Calculated properties

With r2SCAN+rVV10, we obtain for LiNi2FeO4 (I4/mmm, #139) a theoretical density of 5.79 g/cc, an energy relative to competing phases of 1 meV atom⁻¹ and a cohesion energy of 5.05 eV atom⁻¹.
With r²SCAN, we obtain for LiCuO (F-43m, #216) a theoretical density of 4.95 g/cc, an energy relative to competing phases of 420 meV atom⁻¹ and a cohesion energy of 3.65 eV atom⁻¹.
Calculations on Mg3Ni2Sb (Fmm2, #42) with PBE yield a theoretical density of 4.94 g/cc, an energy relative to competing phases of 55 meV atom⁻¹, a cohesion energy of 3.02 eV atom⁻¹ and an electronic density of states at the Fermi level N(EF) of 0.55 per eV per atom.
Calculations on (SOCl2)(PO2Cl3) (P1, #1) with r2SCAN+D4 yield a theoretical density of 2.07 g/cc.
Calculations on CuAu3S2 (P-1, #2) with r²SCAN yield a theoretical density of 8.85 g/cc, an energy relative to competing phases of 24 meV atom⁻¹ and a cohesion energy of 3.47 eV atom⁻¹.
Calculations on NiAsS (P213) with r²SCAN yield a theoretical density of 6.02 g/cc, a cohesion energy of 3.87 eV atom⁻¹ and an electronic density of states at the Fermi level N(EF) of 0.58 per eV per atom. Measurements on it find a density of 5.964 g/cm³ (gersdorffite, 299 K, X-ray diffraction).
Calculations on LaTiOsO6 (P42/m, #84) with r²SCAN yield a theoretical density of 6.76 g/cc and a cohesion energy of 6.35 eV atom⁻¹.
With r²SCAN, we obtain for Na3Pb3Bi2 (I4122) (no spin) a theoretical density of 7.86 g/cc, a cohesion energy of 2.28 eV atom⁻¹ and an electronic density of states at the Fermi level N(EF) of 0.407 per eV per atom.
Calculations on BiN (P4/nmm, #129) with r2SCAN+rVV10 yield a theoretical density of 9.54 g/cc, an energy relative to competing phases of 551 meV atom⁻¹ and a cohesion energy of 3.14 eV atom⁻¹.
Calculations on Ba2Co4O7 (Imm2) with r2SCAN+U yield a theoretical density of 5.14 g/cc.
With PBE, we obtain for CaSnO2(OH)2 (P21/c, #14) a theoretical density of 4.39 g/cc, an energy relative to competing phases of 17 meV atom⁻¹ and a cohesion energy of 4.54 eV atom⁻¹.
With r2SCAN+U+rVV10, we obtain for MnScTiO4 (C2/m, #12) a theoretical density of 4.23 g/cc.
Calculations on KSb(PO4)2 (C2/m, #12) with r²SCAN yield a theoretical density of 3.43 g/cc and a cohesion energy of 4.91 eV atom⁻¹.
Calculations on LiMn2H4 (Fd-3m) with r²SCAN yield a theoretical density of 3.70 g/cc, a cohesion energy of 2.62 eV atom⁻¹ and an electronic density of states at the Fermi level N(EF) of 0.267 per eV per atom.
Calculations on CaIrSn3 (P3121, #152) with PBE yield a theoretical density of 7.97 g/cc, an energy relative to competing phases of 137 meV atom⁻¹, a cohesion energy of 4.09 eV atom⁻¹ and an electronic density of states at the Fermi level N(EF) of 0.47 per eV per atom.
With r²SCAN, we obtain for U2TaC3 (P-3m1, #164) a theoretical density of 14.17 g/cc, a cohesion energy of 7.40 eV atom⁻¹ and an electronic density of states at the Fermi level N(EF) of 0.66 per eV per atom.